1. magnesium osmium oxide (MgOsO₃) [#148]: DFT (LDA) density of states within about 0.2 eV of the Fermi level 0.760 states/eV per atom, spin polarisation near the Fermi level -0.84 %, largest spin moment on one atom 0.051 μB